First-principles data

At the PBEsol level, Ga4GeSb2Te (I-42m) shows a bulk modulus of 51 GPa.